With r2SCAN meta-GGA, we obtain for Cu substituting for Pd (site 2 of 4) in Sr4Pd5Zn3 in P-6m2 (1 in 15) an electronic density of states near the Fermi level (within about 0.4 eV) of 0.399 states/eV per atom.
Calculations on the v_Pt^{×} defect (site 2 of 3) in InPt4La2Si3 in P-4m2 (supercell of 30 atoms) with DFT (PBEsol) yield an electronic density of states near the Fermi level (within about 0.4 eV) of 0.513 states/eV per atom.
With DFT (PBEsol), we obtain for Au substituting for In in rock-salt InP in Fm-3m (1 in 27) (remark: doubtful) an electronic density of states near the Fermi level (within about 0.4 eV) of 0.421 states/eV per atom.
With DFT-LDA, we obtain for Al5Co2RhRu2 in Pm an electronic density of states near the Fermi level (within about 0.4 eV) of 0.525 states/eV per atom.
With r²SCAN+rVV10, we obtain for Ti3Ta3Ge4 in Amm2 an electronic density of states near the Fermi level (within about 0.4 eV) of 0.360 states/eV per atom.
Calculations on Zn substituting for Fe in L12 Fe3Ga in Pm-3m (1 in 24) with DFT (PBEsol) yield an electronic density of states near the Fermi level (within about 0.4 eV) of 0.645 states/eV per atom, a near-E_F spin polarization of -29.19 %, a net spin magnetic moment per cell of 51.72 Bohr magnetons and a maximum local spin moment of 2.348 Bohr magnetons.
Calculations on the Pt_Pd^{×} defect in Pd3Pt3Ti2 in P6_3/mmc (supercell of 48 atoms) with optB88-vdW yield an electronic density of states near the Fermi level (within about 0.4 eV) of 0.449 states/eV per atom.
Calculations on Pt7Co5 in Cm with HSE06 hybrid DFT yield an electronic density of states near the Fermi level (within about 0.4 eV) of 0.354 states/eV per atom, a near-E_F spin polarization of -15.36 % and a maximum local spin moment of 2.434 Bohr magnetons.
With r2SCAN meta-GGA, we obtain for Sn3Zn6Sr2 in P31m an electronic density of states near the Fermi level (within about 0.4 eV) of 0.220 states/eV per atom.
Calculations on W3SeS in Cmcm with HSE06 hybrid DFT yield an electronic density of states near the Fermi level (within about 0.4 eV) of 0.574 states/eV per atom.
Calculations on the Hf_Sc defect (site 2 of 3) in Zn4Sc3La in P4/mmm (1-in-12 replacement) with DFT (PBEsol) yield an electronic density of states near the Fermi level (within about 0.4 eV) of 0.923 states/eV per atom.
With HSE12s, we obtain for AuYSi in Pnma an electronic density of states near the Fermi level (within about 0.4 eV) of 0.268 states/eV per atom.
With HSE06 hybrid DFT, we obtain for NiCa2 in Pnma an electronic density of states near the Fermi level (within about 0.4 eV) of 0.568 states/eV per atom.
With r2SCAN meta-GGA, we obtain for the Cu_N^{×} defect in CuZr4C2N in R-3m (supercell of 32 atoms) an electronic density of states near the Fermi level (within about 0.4 eV) of 0.407 states/eV per atom.
Calculations on the In_Al defect (next to 12 Ti) in Al3Ti8 in C2/m (1-in-9 replacement) with HSE06 hybrid DFT yield an electronic density of states near the Fermi level (within about 0.4 eV) of 0.627 states/eV per atom.
With optB88-vdW, we obtain for the Co_Ni^{×} defect (next to 8 Cu and 4 Ni) in Cu4Ni3Co in P-4m2 (supercell of 32 atoms) an electronic density of states near the Fermi level (within about 0.4 eV) of 1.075 states/eV per atom, a near-E_F spin polarization of -58.84 %, a net spin magnetic moment per cell of 12.2 Bohr magnetons and a maximum local spin moment of 1.550 Bohr magnetons.
With r2SCAN meta-GGA, we obtain for the Ir_i^{×} defect in IrSc3Y3Te2 in P31m (supercell of 27 atoms) an electronic density of states near the Fermi level (within about 0.4 eV) of 0.751 states/eV per atom.
With r²SCAN+SOC, we obtain for the v_Si^{×} defect in PdPtSi in Pnma (supercell of 24 atoms) an electronic density of states near the Fermi level (within about 0.4 eV) of 0.324 states/eV per atom.
Calculations on the v_Hf^{×} defect (site 3 of 3) in MoHf5N6 in P-6m2 (supercell of 48 atoms) with r²SCAN+SOC yield an electronic density of states near the Fermi level (within about 0.4 eV) of 0.339 states/eV per atom.
With r²SCAN+SOC, we obtain for a neutral C vacancy (site 2 of 6) in Cr3WMo2C6 in P3m1 (48-atom cell) an electronic density of states near the Fermi level (within about 0.4 eV) of 0.309 states/eV per atom.
Calculations on Pt4Ca3Si2 in C2/m with TM yield an electronic density of states near the Fermi level (within about 0.4 eV) of 0.480 states/eV per atom.
Calculations on AlIn4N2As3 in Cm with r2SCAN meta-GGA yield an electronic density of states near the Fermi level (within about 0.4 eV) of 0.104 states/eV per atom.
With r2SCAN meta-GGA, we obtain for a neutral Zn vacancy in Pd5Zn in P-62m (36-atom cell) an electronic density of states near the Fermi level (within about 0.4 eV) of 1.326 states/eV per atom.
Calculations on the Pd_Ag defect in Cu3AgLa2 in Fmmm (1-in-6 replacement) with DFT (PBEsol) yield an electronic density of states near the Fermi level (within about 0.4 eV) of 0.659 states/eV per atom.
With OFR2, we obtain for Pd substituting for Pt in Sc3Pt2Au in P4/mmm (1 in 8) an electronic density of states near the Fermi level (within about 0.4 eV) of 0.629 states/eV per atom.
Calculations on Al2IrHf in Cmcm with MS1 yield an electronic density of states near the Fermi level (within about 0.4 eV) of 0.464 states/eV per atom.
Calculations on the v_Sn^{×} defect (next to 2 Cu and 6 Ni) in SnNiCuAg in R-3m (supercell of 32 atoms) with HSE06 hybrid DFT yield an electronic density of states near the Fermi level (within about 0.4 eV) of 0.290 states/eV per atom.
With r²SCAN+D3(BJ)-ATM, we obtain for the Va_Ti^{×} defect (site 3 of 4) in VTi5C3 in Cmmm (supercell of 36 atoms) an electronic density of states near the Fermi level (within about 0.4 eV) of 0.652 states/eV per atom.
With r²SCAN+rVV10, we obtain for the Pt_Ru^{×} defect in Al4PtCo2Ru in Cmmm (supercell of 32 atoms) an electronic density of states near the Fermi level (within about 0.4 eV) of 0.234 states/eV per atom, a near-E_F spin polarization of 42.80 %, a net spin magnetic moment per cell of 3.974 Bohr magnetons and a maximum local spin moment of 0.959 Bohr magnetons.
With DFT (PBEsol), we obtain for Si substituting for C (site 3 of 3) in Ti5RuAlC3 in R3m (1 in 12) an electronic density of states near the Fermi level (within about 0.4 eV) of 0.486 states/eV per atom.
Calculations on Ca2ZrSnPN3 in Pm with r2SCAN meta-GGA yield an electronic density of states near the Fermi level (within about 0.4 eV) of 0.040 states/eV per atom and an excess enthalpy over a mechanical mixture of P2/m Ca2ZrSnN4 and P2/m Ca2ZrSnP4 of 177.6 meV per atom.
With DFT-LDA, we obtain for the v_Sr^{×} defect in Pt6Sr2BP in R-3m (supercell of 30 atoms) an electronic density of states near the Fermi level (within about 0.4 eV) of 0.348 states/eV per atom.